First-principles data

Within dielectric-dependent range-separated hybrid r2SCAN, substitutional Ti on the Se site in freestanding InSe monolayer is found to have a thermodynamically stable charge state with the Fermi level at mid-gap of 0.00 e, a highest thermodynamically stable charge state of 1 e and a most negative stable charge state of -1 e.